* Mo2TiSe6 (P3m1), -1.5% (0001) biaxial strain: HSE06+D3(BJ) calculated band gap 0.00 eV
* InPt2Ti2Sb (I-42d): GW (G₀W₀@PBE) calculated band gap 1.02 eV
* Sn2NiBa (R-3m), in the BaPdSn2 lattice: GAM calculated band gap 0.00 eV
* BiLaO2Se (P2_1/m): DFT-PBEsol calculated band gap 2.24 eV